Calculated properties

transition-state theory on rev-vdW-DF2//r2SCAN+rVV10 (no better than guessing on published processes) gives the initial uptake of MoCl5 after the inhibitor hexafluoroacetylacetone (enol) (100 Pa; a layer with a one-molecule gap in each cell wherever it stays) on bare Mo(110) vs. a-SiO₂ (4.1 OH/nm²) (precursor partial pressure 10 Pa) (remark: this method missed its lab check on sticking probabilities; first steps on ideal surfaces, not a film's selectivity; one patch of a glass that a learned potential made; the slab has a lower form; this approach missed its lab check on selectivity; uptake on Mo(110) may be too high; uptake on SiO2 may be too low) a log10[uptake rate on Mo(110) / uptake rate on SiO₂] at 250 °C of 2.0, a log10[uptake rate on Mo(110) / uptake rate on SiO₂] at 400 °C of 2.5 and a log10[uptake rate on Mo(110) / uptake rate on SiO₂] at 550 °C of 2.8.